WTa2Dy2CaN6(102) slab (#62) | DFT-r2SCAN | γ_surf 1.9 J m-2
Sn3TiO5(10-11) slab (#146) | r2SCAN+rVV10 | γ_surf 0.3 J m-2
AlGaBeO4(111) slab (#62) | DFT-r2SCAN | γ_surf 1.8 J m-2
FeMn2CsO6(001) slab (#12) | r2SCAN+U (remark: may be polar) | γ_surf 0.9 J m-2
WAg4O5(100) slab (#82) | r2SCAN+U | γ_surf 0.4 J m-2
Nb2TaK3B6O18(010) slab (#31) | DFT-r2SCAN | γ_surf 0.4 J m-2
In6HgTe4(101) slab (#2) | r2SCAN+rVV10 | γ_surf 0.4 J m-2
Tm3S4(001) slab (#139) | r2SCAN+rVV10 | γ_surf 0.9 J m-2